DFT results

* Na₃NpZr₂S₆ (space group No. 12): r²SCAN nearest-neighbour Zr–S distance 2.63 Å, nearest-neighbour Na–S distance 2.77 Å, nearest-neighbour Np–S distance 2.77 Å
* Cs3RbPo2 (space group P-4m2): r2SCAN+rVV10 nearest-neighbour Cs–Po distance 3.84 Å, nearest-neighbour Rb–Po distance 3.84 Å
* Ca₃B₂N₄ (space group No. 71): r²SCAN nearest-neighbour B–N distance 1.33 Å, nearest-neighbour Ca–N distance 2.47 Å, nearest-neighbour Ca–B distance 2.53 Å
* Sc6Mg23 (space group Fm-3m): r²SCAN d_NN(Mg–Mg) 2.84 Å, nearest-neighbour Sc–Mg distance 3.26 Å
* RaAsH (space group No. 160): r2SCAN+rVV10 nearest-neighbour As–H distance 1.54 Å, nearest-neighbour Ra–H distance 2.99 Å
* Tb₅Tl₃ (space group No. 140): r²SCAN d_NN(Tl–Tl) 3.05 Å, nearest-neighbour Tb–Tl distance 3.14 Å
* Be(NO₃)₂·4H₂O (space group No. 122): r2SCAN+rVV10 nearest-neighbour H–O distance 0.98 Å, nearest-neighbour N–O distance 1.24 Å, nearest-neighbour Be–O distance 1.61 Å
* CsKAsP₂ (space group No. 69): r2SCAN+rVV10 d_NN(P–P) 2.14 Å, nearest-neighbour As–P distance 2.28 Å, nearest-neighbour K–P distance 3.32 Å, nearest-neighbour Cs–P distance 3.62 Å
* K₂TlNpO₆ (space group No. 225): r²SCAN nearest-neighbour Np–O distance 2.01 Å, nearest-neighbour Tl–O distance 2.24 Å, nearest-neighbour K–O distance 3.01 Å
* K₂Zn₂BiAs (space group No. 187): r2SCAN+rVV10 nearest-neighbour Zn–As distance 2.57 Å, nearest-neighbour Zn–Bi distance 2.57 Å, nearest-neighbour K–Zn distance 3.54 Å
* HfRu6Ga5 (space group Cmmm): r²SCAN nearest-neighbour Ru–Ga distance 2.56 Å, nearest-neighbour Hf–Ru distance 2.69 Å
* Pd₂OF₂ (space group No. 141): r²SCAN nearest-neighbour Pd–O distance 1.99 Å, nearest-neighbour Pd–F distance 2.03 Å